At the WC level, K₅Cl₃Br₂ [R3̄m, rhombohedral] (+3.6% [0001]/[112̄0] shear strain) shows a m_h* (harmonic average over directions) of 2.071 m0.

At the r2SCAN level, AgCu2Ga [P4/mmm] (+1% biaxial strain in the (001) plane) shows a perpendicular strain ε_⊥ along the (001) normal of -1.585 %.

According to MACE-MPA-0 (machine-learned potential), PbSrSn2O6 [Fm-3m] has a ΔH_f of -1.9 eV atom⁻¹.

According to MACE-MPA-0 (machine-learned potential), SrCaHf₂O₆ [Fm3̄m, cubic] has a bulk elastic modulus of 167 GPa.

At the LDA level, CdZnGeO₄ [Imma, orthorhombic] (cell parameters taken from CdZnSiO₄) shows an effective mass of electrons of 0.23 m0.

According to SevenNet-l3i5 (machine-learned potential), CuCdZnO₃ [P3m1, trigonal] has a ΔH_f of -0.9 eV atom⁻¹.

At the PBE level, TaNiAl₂ [I4/mmm, tetragonal] shows a ρ of 8.235 g/cm³, a ⟨d_NN⟩ of 2.687 angstrom, a unit cell dimension a of 4.547 angstrom, a unit cell dimension c of 5.728 angstrom and a mean Ta-site bond distance (CN = 8) of 2.687 angstrom.

At the r2SCAN level, VW3Ge2Si6 [Cm] shows an electronic DOS in a window of about ±0.4 eV centered on the Fermi energy of 0.245 states/eV per atom.